Simulation summary

According to LDA (VWN), Pd2SiGeS8 (space group P-1) (remark: doubtful: it includes the strain energy of another functional's geometry) has an enthalpy of mixing ΔH_mix from the C2/m end members PdSiS₄ and PdGeS₄ of 1.717 meV atom⁻¹.